## cubic Cu (copper) (space group No. 225), solute element Ag at the (111)-oriented free surface, Ag adatom at an hcp hollow site on the terrace, unreconstructed vicinal (557) surface, A-type steps, terrace width 12.4 Å, one Ag per 7.6 Å of step length
GGA-PBEsol results
remark: not checked against measurements; on a coarse k-mesh
site energy referenced to the most favourable on-terrace adatom site: 0.04 eV